Crystal, Symmetry, Method, Formation energy from the elements [eV atom⁻¹]
UPt3, Pm-3m, r2SCAN meta-GGA, -0.87
Mg8CdIr7F48, R-3, r2SCAN meta-GGA, -2.48
MnGa26N27, Fm-3m, r2SCANh, -0.20
Bi3InSn2Se8, C2/m, r2SCAN+rVV10, -0.46